ZrTiS2Se2 in Pm, ultrathin sheet, 2L
functional: PW91
remark: doubtful
average DOS within approximately ±0.2 eV of the Fermi level: 0.119 states/eV per atom

CoNiAsSb in P3m1
functional: GGA-PBE
average DOS within approximately ±0.2 eV of the Fermi level: 0.630 states/eV per atom
average Fermi velocity: 4.595 10⁵ m/s

AlCu in P-6m2, (11-20) surface, slab thickness = 11.0 Å
functional: DFT-LDA
average DOS within approximately ±0.2 eV of the Fermi level: 0.277 states/eV per atom

face-centered cubic Pd, (111) surface, slab thickness = 11.4 Å
functional: GGA-PBEsol
average DOS within approximately ±0.2 eV of the Fermi level: 2.325 states/eV per atom

Ni2In3 in P-3m1, (10-10) surface, slab thickness = 11.3 Å
functional: GGA-PBE
average DOS within approximately ±0.2 eV of the Fermi level: 0.497 states/eV per atom

PtInGa in F-43m, (110) surface, 6.6 Å film
functional: WC
remark: doubtful
average DOS within approximately ±0.2 eV of the Fermi level: 0.628 states/eV per atom

Ga-I, (001) surface, slab thickness = 13.4 Å
functional: rSCAN
remark: doubtful
average DOS within approximately ±0.2 eV of the Fermi level: 0.184 states/eV per atom

BaAg2Ga in R-3m
functional: optB88-vdW
average DOS within approximately ±0.2 eV of the Fermi level: 0.549 states/eV per atom
average Fermi velocity: 5.675 10⁵ m/s

TaP4 in P4/mmm, (101) surface, slab thickness = 8.1 Å
functional: r²SCAN
average DOS within approximately ±0.2 eV of the Fermi level: 0.516 states/eV per atom

WMoGeSi3 in Amm2, (010) surface, slab thickness = 9.1 Å
functional: GGA-PBEsol
average DOS within approximately ±0.2 eV of the Fermi level: 0.512 states/eV per atom

NiFe in Pmmn, (100) surface, slab thickness = 5.0 Å
functional: DFT-LDA
average DOS within approximately ±0.2 eV of the Fermi level: 1.309 states/eV per atom
spin polarisation in the vicinity of the Fermi level: -56.96 %
largest single-site spin moment (m_max): 2.908 μB

TaAl in P4/mmm, (110) surface, 9.9 Å film
functional: GGA-PBEsol
average DOS within approximately ±0.2 eV of the Fermi level: 0.569 states/eV per atom